At the ωB97M-V/SMD//B3LYP-D4 with no outer waters level, the aqueous conversion of [SnF(H2O)3]⁺ (distorted seesaw, singlet) to [SnF(H2O)4]⁺ (square pyramidal, singlet) (balanced by liquid water) (remark: not checked against measurements) shows a standard Gibbs energy change (ΔG°, 25 °C) of 9.2 kJ/mol.
At the ωB97M-V/C-PCM//B3LYP-D4 level, the aqueous cleavage of the Si-O bond of SiF3-OSO2OH (a cluster model of SiO2 in sulfuric acid) by HF (3 further explicit waters, etchant at 1 mol/L, associative path) (remark: this method missed its lab check) shows a Gibbs free energy of the reactant complex relative to the separated reactants at 25 °C of -21.8 kJ/mol, a G_rel of the 1st TS (Si–F formation with 2-fold H transfer, 25 °C, separated reactants as reference) of 6.8 kJ/mol, a Gibbs free energy of the intermediate (adduct) relative to the separated reactants at 25 °C of -18.7 kJ/mol and a free energy of the product complex with respect to the isolated reactants at 25 °C of -18.6 kJ/mol.
At the r²SCAN on r²SCAN+rVV10 geometries level, a surface Si atom (bonded to 3 N, and to N of the adsorbate; 0.2 Å below the adsorbate-free surface's top heavy atom; one of 2 alike) beside the adsorbed product of the step Hf(NEtMe)4 → Hf(NEtMe)3* + NEtMe* on clean β-Si3N4(0001) surface (coverage 0.67 per nm²) (remark: the surface is metastable, as it has a lower form; the product may have lower forms) shows a net Bader charge of the silicon atom in the ground state of 3.00 e, a final-state partial charge on Si from Bader analysis, including the charge of the core hole of 2.82 e and a spread of the Si 2p3/2 initial-state shifts across like atoms (highest minus lowest) of 0.32 eV.
According to optB88-vdW//rev-vdW-DF2, the reaction Mo(C6H6)2* → Mo(cyclo[CCHCHCHCHCH])(C6H6)* + H* on Mo(110) precovered with 9.1 NH per nm² (1.75 nm² cell) (remark: the same calculation in rev-vdW-DF2 missed its lab check on clean surfaces' barriers; the layer rearranges into a higher form than its reference, and a lower one may exist; the barrier may be too high, as the path starts above the reactants' lowest state) has a reaction barrier measured from the adsorbed reactant of 0.78 eV.
At the B2GP-PLYP-D3(BJ)//ωB97X-D3(BJ) level, gaseous SiF3(OiPr) (name: trifluoro(isopropoxy)silane) (remark: not checked against measurements) shows a vertical ionization potential of 11.60 eV and an ionization energy (adiabatic) of 10.44 eV.
At the optB88-vdW//r²SCAN+rVV10 level, the reaction AcOH → OAc* + H* (by O-H scission; AcOH = acetic acid) on clean (111) surface of copper (0.88 nm² cell) (remark: r2SCAN+rVV10 missed its lab check on barriers) shows an activation barrier relative to the adsorbed state of 0.72 eV and an energy of the transition state with respect to the separated reactants of 0.20 eV.
According to LAK ΔSCF on r²SCAN geometries, an In atom (neighbours O at 2.08, 2.22, 2.23 and 2.36 Å; H at 1.72 Å; nearest metal Zn at 2.93 Å; 1.72 Å from the defect) at an O vacancy holding two H (charge 0; as two H on metals; the missing O was bonded to 1 In and 2 Ga; nearest metals Ga at 2.0 Å, Ga at 2.0 Å, In at 2.4 Å, Zn at 2.9 Å and Zn at 3.0 Å) in InGaZnO4 with an amorphous structure (remark: not checked against measurements; a learned potential made the glass) has an In 3d core-level shift (CLS) from the mean In binding energy in the pristine film of 0.09 eV.
At the BEEF-vdW on rev-vdW-DF2 geometries level, an ordered monolayer of the thiol C2H6S (R-SH → RS* + ½ H2, R = ethyl) on bare Ta(110) (5.21 molecules per nm², 2 per cell) (remark: not checked against measurements) shows a per-molecule reaction energy ΔEr (from the uncoated surface and gaseous reactant, ΔEr < 0 favorable) of -2.36 eV and a φ (uncoated substrate) of 5.01 eV.
According to ωB97M-V/SMD//B3LYP-D4, the third intermediate in the aqueous cleavage of the Si-O bond of Si(OSiH3)3-OH (a cluster model of SiO2) by water (3 further explicit waters, in pure water, associative path; at this point: adduct) has a Wiberg bond index of the Si–O bond to the leaving group of 0.33, an intrinsic atomic orbital (IAO) charge on the Si center of 1.87 e and an IAO atomic charge on the departing O atom of -0.71 e.
At the optB88-vdW//rev-vdW-DF2 level, the reaction cyclo[CCH2CH2CHCHCH2CH2CH]* → cyclo[CCH2CHCHCHCH2CH2CH]* + H* on Si-terminated IrSi(011) (axes b < a < c) (remark: the same calculation in rev-vdW-DF2 missed its lab check) shows a reaction barrier measured from the adsorbed reactant of 0.14 eV.
At the rev-vdW-DF2 level, Ta(NtBu)(NEt2)3 adsorbed on Ru(0001), with a full layer of H in fcc hollows (coverage 0.63 per nm², reacted: TaC16H40N4 (with H from the surface, unbound)) (remark: not checked against measurements; other products may be lower) shows a reactive chemisorption energy, gas-phase reference (negative = exothermic) of -1.54 eV.
According to HISS, a germanium dangling bond back-bonded to three germanium atoms near the interface of Al2O3 with Ge(001) (0.5 Å into the Ge from interface 2, the lower (001) face of Ge against Al2O3) (remark: one site in one model; shallow levels aren't counted) has an equilibrium trap charge state with EF at Ev of Ge of 0.00 e and a defect charge state with the Fermi level at the Ge conduction band edge of -1 e.
According to RPBE, a Si dangling bond (backed by three Si) near the interface of SiO2 on Si0.75Ge0.25(001) strained to Si (0.8 Å into the Si0.75Ge0.25 from interface 2, total charge 0, reaction: Si-H + HF → Si-F + H2) (remark: one path at one site in one model; not checked against measurements) has an E_rel of the initial state (ref. charge-neutral passivated site alone and free HF) of 0.50 eV, a transition-state energy relative to the isolated neutral passivated site and gas-phase HF of 1.80 eV, a product-state energy referenced to the isolated neutral passivated defect and gaseous HF of 0.20 eV and a reaction energy at infinite separation of reactants and products of -0.68 eV.
According to PBEsol ΔSCF on r²SCAN+rVV10 geometries, a B atom (bonded to 3 Cl, and to O of the surface) of intact adsorbed BCl3 on amorphous Al2O3 surface with F at an areal density of 7.2 atoms/nm² (coverage 0.90 per nm²) (remark: not checked against measurements; one small patch, and a learned potential made the glass; the surface is metastable, as it has a lower form; partly dissociated, with a bond stretched by over 18%; at best metastable, as a reacted form is lower; a bond of the surface opens) has a B 1s core-level shift with respect to B bound to 3 Cl atoms in gaseous BCl3 of -0.57 eV.
According to PBE0-D3(BJ)/SMD//B3LYP-D4, the aqueous cleavage of the Zr-O bond of Zr(OH)3-OZr(OH)3 (a cluster model of ZrO2) by H2PO4⁻ (3 further explicit waters, etchant at 1 mol/L, a path on which the metal first binds the new group) (remark: this method missed its lab check; includes the metal's uptake of water; the metal may hold too few waters; forms with a further bridge, which can be much lower, were left out) has a Gibbs free energy of the third intermediate (bond intact, new non-water ligand on the metal) relative to the separated reactants at 25 °C of -103.8 kJ/mol, a free energy of the Zr–O bond-breaking transition state TS4 relative to the isolated reactants at 25 °C of -59.9 kJ/mol and a free energy of the product complex with respect to the isolated reactants at 25 °C of -67.6 kJ/mol.
According to DFT-PBEsol, a random distribution of Ru on the Al sublattice of Ru2Al3 (space group No. 139) (6.0 per 100 lattice sites, or 10% of the Al sites) has a d_min(Ru–Ru) of 2.45 angstrom, a shortest Ru–Al distance of 2.46 angstrom and a d_min(Al–Al) of 2.63 angstrom.